Simulation summary

ordered AlSb0.125As0.875 (F-43m, no. 216), Pb-for-Al substitution, ordered alloy, 16e Wyckoff site, 4-fold As coordination, average bond length 2.48 Å / DD-RSH-CAM (remark: this method missed its lab check) / q_max (stable charge states): 1 e
HfZrO4 (Pc), F on O's site next to Ti on Hf's site, an ordered alloy, in its lowest form at each charge / DFT-HSE06 (remark: not checked against measurements) / relaxation volume in charge state 0: -1.0 Å^3